crystal; symmetry; case; functional; remark; result; experimental value
Rh2Sn; #62; -; DFT-r2SCAN; -; "shear modulus 68 GPa; Young's modulus (Y) 183 GPa"; -
Ta2Cr3Si; #194; -; r²SCAN+rVV10; -; "density 11.21 g/cc; energy relative to the most stable decomposition products 9 meV per atom; cohesive energy of the solid 5.76 eV/atom; electronic density of states at the Fermi level N(E_F) 0.31 per eV per atom"; -
Mg2Ga2Se2S3; #164; start: r²SCAN; G0W0 from r²SCAN; -; "minimum direct G0W0 band gap (r2SCAN starting point) 3.09 eV; minimum direct gap minus fundamental gap from G0W0 on top of r2SCAN 0.00 eV"; -
(10-14) Hf2CuAl3 surface; #166; -; DFT-r2SCAN; -; surface energy 2.0 J/m²; -
(201) PbNd4Te3 surface; #65; -; DFT-r2SCAN; -; NH3 adsorption energy ΔE_ads in the molecular state from r2SCAN -0.95 eV; -
(22-1) Ca7Sc16VSe32 surface; #12; -; DFT-r2SCAN; may be polar; surface energy 0.5 J/m²; -
ordered Sr0.75Ca0.25S; #65; -; DFT-HSE06; -; theoretical minimum vertical gap between the valence and conduction bands 3.41 eV; -
TiAuGa2; #123; -; DFT-r2SCAN; -; volume per atom 16 Å3/atom; -
L21 Au2ZrIn; -; -; DFT-PBEsol; -; magnetic moment per atom 0.0 μB per atom; -
ZnPdP2O7; #74; -; DFT-r2SCAN; -; "density 4.74 g/cc; energy relative to the most stable decomposition products 30 meV per atom; cohesive energy of the solid 4.82 eV/atom"; -
MgZn2O3; #36; -; r²SCAN+rVV10; -; volume per atom 12 Å3/atom; -
Hf3BN2; #63; -; DFT-r2SCAN; -; "shear modulus 162 GPa; Young's modulus (Y) 399 GPa"; -
Ag2CdSiTe4; I-4; -; the study of doping limits (r²SCAN+rVV10, against HSE06's band edges); -; "lowest Fermi level attainable by p-type doping, referenced to the VBM 0.19 eV; upper limit of the Fermi level under n-type doping, measured down from the CBM 0.77 eV; lower of the n-type and p-type doping limits 0.19 eV"; -
BaTeS3; #62; -; DFT-HSE06; -; theoretical bandgap 2.7 eV; -
Te17Se12; #1; -; r²SCAN+rVV10; -; volume per atom 35 Å3/atom; -
CsBe4(BO3)3; #62; -; DFT-r2SCAN; -; "density 3.17 g/cc; energy relative to the most stable decomposition products -5 meV per atom; cohesive energy of the solid 6.31 eV/atom"; density = 3.176 g/cm³ (calculated from X-ray cell, X-ray diffraction)
ScZrC2; #166; -; DFT-r2SCAN; -; formation energy from the elements -0.7 eV/atom; -
(10-12) YPt2Sn surface; #194; -; DFT-r2SCAN; -; E_vac − E_F 3.9 eV; -
La4N3; #166; -; r²SCAN+D4; -; formation energy from the elements -1.4 eV/atom; -
Rb4HgP2; R-3m; -; DFT-r2SCAN; -; magnetic moment per atom 0.0 μB per atom; -
ordered In0.5Al0.5P; #115; vanadium incorporated on the indium sublattice; r²SCAN, against HSE06's band edges; -; "E_C − E_D 1.96 eV; defect acceptor level above the valence band edge 1.79 eV; depth of the deepest CTL from the closest band edge 0.48 eV"; -
AlCr2O6; P321; -; DFT-r2SCAN; -; "maximum on-site magnetic moment 1.68 μB; magnetic polarization J 0.43 T; magnitude of the spin polarisation P at the Fermi energy 100 %; min(E_non-FM) − E_FM 78 meV per magnetic atom"; -
ScTaGe; P4/nmm; -; DFT-r2SCAN; -; volume per atom 19 Å3/atom; -
(001) CsVOF4 surface; #62; -; DFT-r2SCAN; -; surface energy 0.1 J/m²; -
(0001) LaZnPb surface; #194; -; DFT-r2SCAN; -; E_vac − E_F 1.9 eV; -
(211) Sr6Al7O16 surface; #220; -; DFT-r2SCAN; -; surface energy 1.1 J/m²; -
(211) C15 YFe2 surface; #227; -; r²SCAN+rVV10; -; surface energy 1.8 J/m²; -
chalcopyrite LiGaTe2; -; -; r²SCAN+rVV10; -; "density 4.67 g/cc; energy relative to the most stable decomposition products -20 meV per atom; cohesive energy of the solid 3.13 eV/atom"; -
ZrNbB2; #38; -; r²SCAN+rVV10; -; bulk modulus B_0 222 GPa; -
GdZnGe; #194; -; r²SCAN+rVV10; -; bulk modulus B_0 86 GPa; -
TiRe3; #71; -; DFT-r2SCAN; -; average energy of a set of vacancies 2.43 eV; -
(110) ordered Ga0.125Al0.875P surface; #216; -; band alignment in G0W0 (on r²SCAN's bands); -; "quasiparticle ionisation energy (IE) from G_0W_0 6.65 eV; G0W0 electron affinity 4.06 eV; G0W0 driving force for photocatalytic hydrogen evolution at pH 7 -0.03 eV; G0W0 driving force for oxygen evolution at pH 7 1.39 eV; G₀W₀ minimum band-edge margin for overall water splitting at neutral pH on the lowest-energy surface -0.03 eV"; -